DFT results

Task: estimate the HSE06 result for chromium orthoniobate (CrNbO4) (P2/c).
Answer: largest unsigned sphere-projected magnetic moment among chromium sites 2.46 μB